Cu2O (space group Pn-3m), vacancy of O next to interstitial H, charge -1, C2v symmetry, local vibrational mode: the highest of 2 | DFT-r2SCAN | harmonic frequency shift on replacing the defect's hydrogen with deuterium -345.8 cm-1 | ν(H)/ν(D) (harmonic, H → D at the defect) 1.397
wurtzite gallium nitride (space group P63mc), N_i-Sc_Ga pair, charge -1, C1 symmetry, local vibrational mode: the 4th highest of 5, in a phonon gap | DFT-r2SCAN (remark: its lab check passed, but had no case like this; the structure may be metastable in r2SCAN) | ν_harm(¹⁵N) − ν_harm(¹⁴N) for isotopic substitution of the defect N -4.6 cm-1
c-indium oxide, Si_In-Si_In pair, charge +2, C1 symmetry, local vibrational mode: the 2nd highest of 8 found about its light atoms, mainly a stretch of O-Si | DFT-r2SCAN (remark: its lab check passed, but had no case like this; further local modes may be missing) | vibrational isotope shift Δν in the harmonic approximation with both Si atoms of the complex changed from ²⁸Si to ³⁰Si -8.6 cm-1 | ¹⁶O → ¹⁸O isotope shift of the harmonic frequency for an O atom 1.67 Å from the defect Si atom -15.1 cm-1
zinc-blende AlAs (space group F-43m), vacancy of As next to interstitial H, charge 0, C2v symmetry, local vibrational mode: the highest of 7, an asymmetric Al-H-Al stretch | DFT-r2SCAN (remark: the cell may be too small; may depend on the cell's size and k-points; rough, as the stretch pulls hard on its neighbours) | harmonic frequency shift on replacing the defect's hydrogen with deuterium -316.3 cm-1 | ν(H)/ν(D) (harmonic, H → D at the defect) 1.404
B4 zinc oxide, Si_Zn-Cu_Zn pair, charge +1, C1 symmetry, local vibrational mode: the 6th highest of 6, mostly of atoms other than the defect's Si, in a phonon gap | DFT-r2SCAN (remark: its lab check passed, but had no case like this) | ²⁸Si→³⁰Si isotope shift of the harmonic frequency for the defect's Si atom -0.7 cm-1
cubic calcium fluoride, O_F-La_Ca pair, charge 0, C3v symmetry, local vibrational mode: the only one, mainly a stretch of La-O | DFT-r2SCAN | harmonic wavenumber shift Δν on substituting ¹⁸O for ¹⁶O at the defect's oxygen site -23.8 cm-1
4H-silicon carbide, N_i-S_C pair, 4H polytype, charge +1, C1 symmetry, local vibrational mode: the 2nd highest of 2 found about its light atoms | DFT-r2SCAN (remark: may lie within the host's longitudinal optical band) | ν_harm(¹⁵N) − ν_harm(¹⁴N) for isotopic substitution of the defect N -7.5 cm-1 | change in harmonic vibrational frequency when carbon-13 replaces one carbon-12 atom 1.43 Å from the defect's nitrogen -8.1 cm-1
wurtzite aluminum nitride, N_i-Y_Al pair, charge +3, C1 symmetry, local vibrational mode: the highest of 2, mainly a stretch of N-N | DFT-r2SCAN (remark: the structure may be metastable in r2SCAN) | ν_harm(¹⁵N) − ν_harm(¹⁴N) for isotopic substitution of the defect N -27.0 cm-1 | harmonic mode shift Δν on ¹⁵N labelling of one ¹⁴N site 1.25 Å away from the defect N -23.0 cm-1
tetragonal rutile tin dioxide, N_O-N_O pair, charge -1, Cs but nearly C2h symmetry, local vibrational mode: the highest of 2, mainly a stretch of Sn-N | DFT-r2SCAN (remark: its lab check passed, but had no case like this) | harmonic isotopic shift on replacing both ¹⁴N atoms of the defect with ¹⁵N -22.0 cm-1 | ¹⁶O → ¹⁸O isotope shift of the harmonic frequency for a nearby O atom -3.9 cm-1
α-Al2O3 (space group R-3c), C on Al's site next to C on Al's site, charge +4, Ci symmetry, local vibrational mode: the 5th highest of 6, mostly of atoms other than the defect's C and C | DFT-r2SCAN (remark: its lab check passed, but had no case like this) | change in harmonic wavenumber when both of the defect's carbon-12 atoms are replaced by carbon-13 -1.2 cm-1
zinc-blende gallium arsenide (space group F-43m), Va_As-Si_As pair, charge 0, C1 symmetry, local vibrational mode: the 2nd highest of 3 | DFT-r2SCAN | ²⁸Si→³⁰Si isotope shift of the harmonic frequency for the defect's Si atom -10.8 cm-1
h-BN (space group P63/mmc), C on B's site next to a vacancy of B, at the measured lattice, charge -2, C1 symmetry, local vibrational mode: the only one, mainly a stretch of N-C | DFT-r2SCAN | harmonic vibrational frequency shift on substituting ¹³C for the defect's ¹²C -27.1 cm-1 | change in harmonic vibrational frequency upon ¹⁵N labeling of one ¹⁴N located 1.28 Å from the C of the defect -19.3 cm-1
CuAu-type In0.5Ga0.5As, Va_In-Si_Ga pair, In and Ga in alternate (001) planes (the real alloy is mostly random), charge 0, C1 symmetry, local vibrational mode: the highest of 3 | DFT-r2SCAN (remark: a nearby empty level may soften the modes too much) | ²⁸Si→³⁰Si isotope shift of the harmonic frequency for the defect's Si atom -9.9 cm-1
cubic indium phosphide (space group F-43m), H_i-B_In pair, charge -1, C3v symmetry, local vibrational mode: the 6th highest of 7 found about its light atoms, in a phonon gap | DFT-r2SCAN (remark: its lab check passed, but had no case like this; the defect has a further local mode, which wasn't calculated) | ¹¹B→¹⁰B isotope shift of the harmonic frequency for the defect's B atom 1.4 cm-1
molybdenite (molybdenum disulfide) (space group P63/mmc), N_S-N_S pair, 2H polytype, at the measured lattice, charge 0, D3h symmetry, local vibrational mode: the 3rd highest of 4, 2-fold degenerate | DFT-r2SCAN (remark: the structure may be metastable in r2SCAN) | harmonic isotopic shift on replacing both ¹⁴N atoms of the defect with ¹⁵N -21.4 cm-1
monoclinic ZrO2 (space group P21/c), Si on Zr's site next to Y on Zr's site, charge -1, C1 symmetry, local vibrational mode: the 3rd highest of 3, mainly a stretch of O-Si | DFT-r2SCAN (remark: its lab check passed, but had no case like this; may lie within the host's longitudinal optical band) | ²⁸Si→³⁰Si isotope shift of the harmonic frequency for the defect's Si atom -6.1 cm-1 | ¹⁶O → ¹⁸O isotope shift of the harmonic frequency for an O atom 1.66 Å from the defect Si atom -29.2 cm-1
HfZrO4 (space group Pc), C on O's site next to N on O's site, polar orthorhombic phase, Hf and Zr in alternate (001) planes, charge -1, at a 4-fold site of O and a 3-fold site of O, C1 symmetry, local vibrational mode: the only one, mainly a stretch of N-C | DFT-r2SCAN (remark: its lab check passed, but had no case like this) | harmonic vibrational frequency shift on substituting ¹³C for the defect's ¹²C -17.3 cm-1 | ν_harm(¹⁵N) − ν_harm(¹⁴N) for isotopic substitution of the defect N -9.8 cm-1
C (carbon) (space group Fd-3m), H_i-C_i pair, charge 0, Cs symmetry, local vibrational mode: the 6th highest of 7, an asymmetric C-C-C stretch | DFT-r2SCAN | harmonic vibrational frequency shift on substituting ¹³C for the defect's ¹²C -26.8 cm-1
C-type yttrium oxide, point defect O_i, charge 0, C1 symmetry, local vibrational mode: the only one, mainly a stretch of O-O | DFT-r2SCAN (remark: its lab check passed, but had no case like this) | harmonic wavenumber shift Δν on substituting ¹⁸O for ¹⁶O at the defect's oxygen site -20.7 cm-1 | harmonic mode shift Δν upon ¹⁸O labeling of one ¹⁶O site 1.48 Å away from the defect O -30.6 cm-1
alpha-quartz GeO2 (space group P3121), P on Ge's site, charge +1, C2 symmetry, local vibrational mode: the 2nd highest of 9, mainly a stretch of O-P | DFT-r2SCAN (remark: its lab check passed, but had no case like this) | ¹⁶O → ¹⁸O isotope shift of the harmonic frequency for an O atom 1.54 Å from the defect P atom -12.4 cm-1
zinc-blende gallium phosphide (space group F-43m), H_i-N_P pair, charge -1, C2v symmetry, local vibrational mode: the 5th highest of 6 | DFT-r2SCAN (remark: the cell may be too small) | harmonic frequency shift on replacing the defect's hydrogen with deuterium -7.5 cm-1 | ν(H)/ν(D) (harmonic, H → D at the defect) 1.015 | ν_harm(¹⁵N) − ν_harm(¹⁴N) for isotopic substitution of the defect N -14.9 cm-1
polar orthorhombic hafnium oxide (space group Pca21), O_i-H_i pair, charge -1, at a 3-fold site of O, C1 symmetry, local vibrational mode: the 2nd highest of 3, a bend or wag of H across its bond to O | DFT-r2SCAN | harmonic wavenumber shift Δν on substituting ¹⁸O for ¹⁶O at the defect's oxygen site -2.8 cm-1
hafnon (hafnium silicate), Y_Hf-B_Si pair, charge 0, Cs symmetry, local vibrational mode: the 3rd highest of 3, in a phonon gap | DFT-r2SCAN (remark: its lab check passed, but had no case like this) | ¹¹B→¹⁰B isotope shift of the harmonic frequency for the defect's B atom 7.9 cm-1
zinc-blende Si0.5Ge0.5 (space group F-43m), O_i-O_i pair, an ordered alloy, charge 0, Cs symmetry, local vibrational mode: the 6th highest of 7, in a phonon gap | DFT-r2SCAN (remark: its lab check passed, but had no case like this) | harmonic isotopic frequency shift on replacing ¹⁶O with ¹⁸O at both O sites of the defect -7.1 cm-1 | harmonic frequency shift on substituting ³⁰Si for ²⁸Si at a neighboring site 1.61 Å from the defect O atom -3.5 cm-1
A-type lanthanum oxide, N_O-Al_La pair, charge +4, at a 4-fold site of O, C1 symmetry, local vibrational mode: the 6th highest of 6 | DFT-r2SCAN (remark: its lab check passed, but had no case like this) | ν_harm(¹⁵N) − ν_harm(¹⁴N) for isotopic substitution of the defect N -2.7 cm-1
monoclinic gallium oxide, O_i-Al_Ga pair, charge +1, at a 6-fold site of Ga and a 3-fold site of O, C1 symmetry, local vibrational mode: the only one, mainly a stretch of O-O | DFT-r2SCAN (remark: its lab check passed, but had no case like this) | harmonic wavenumber shift Δν on substituting ¹⁸O for ¹⁶O at the defect's oxygen site -34.0 cm-1 | harmonic mode shift Δν upon ¹⁸O labeling of one ¹⁶O site 1.33 Å away from the defect O -31.3 cm-1
2H-tungsten disulfide, Va_S-C_S pair, 2H polytype, at the measured lattice, charge -1, Cs but nearly C3v symmetry, local vibrational mode: the 3rd highest of 3 | DFT-r2SCAN | harmonic vibrational frequency shift on substituting ¹³C for the defect's ¹²C -18.7 cm-1